{"formula": "low-density amorphous InGaZnO4 (5.24 g/cm³)", "case": "Zn atom (bonded to 4 O at 1.92 to 2.09 Å), defect-free quenched configuration #1", "xc": "r²SCAN", "remark": "such values missed their lab check; a learned potential made the glass", "quadrupole coupling C_Q of ⁶⁷Zn [MHz]": 30.6, "field-gradient asymmetry η": 0.47}